First-principles data

Task: estimate the r²SCAN+SOC result for intermetallic TaGa$_{3}$ in I4/mmm, No. 139 (remark: The undoped crystal's own electrons and holes change the coefficient by 10 μV/K or more up to 10²¹ per cm³ at 300 K, up to 10²¹ at 600 K and up to 10²¹ at 900 K, and the second set's often at heavier doping and lower temperature too. Those values, of which some even have their sign reversed, hang on the overlap, and on giving electrons and holes the same relaxation time. HSE06 gives these bands no gap).
Answer: σ$_{a}$/τ (undoped, 300 K) 89 ×10¹⁸ per Ω m s, σ$_{a}$/τ (undoped, 600 K) 100 ×10¹⁸ per Ω m s, σ$_{a}$/τ (undoped, 900 K) 110 ×10¹⁸ per Ω m s, conductivity-to-relaxation-time ratio (undoped, c direction, 300 K) 66 ×10¹⁸ per Ω m s, conductivity-to-relaxation-time ratio (undoped, c direction, 600 K) 73 ×10¹⁸ per Ω m s and conductivity-to-relaxation-time ratio (undoped, c direction, 900 K) 85 ×10¹⁸ per Ω m s